DFT results

- a-InGaZnO4 (cooling rate 270 K/ps), O atom (neighbours Zn at 1.93 Å (which has 3 O), Zn at 2.02 Å (4 O), In at 2.10 Å (5 O), In at 2.25 Å (6 O); 2.25 Å from the defect) at an O vacancy (charge +2; the missing O was bonded to 1 In and 3 Zn; nearest metals Zn at 1.9 Å, Zn at 2.1 Å, In at 2.6 Å, Zn at 2.9 Å and Ga at 3.3 Å): LAK ΔSCF on r2SCAN geometries (remark: not checked against measurements; a learned potential made the glass; includes a lasting rearrangement of the glass; without the cell's charged background, about 0.2 eV higher per unit of positive charge) core-level O 1s binding-energy shift (relative to its element's mean in the defect-free film) 0.39 eV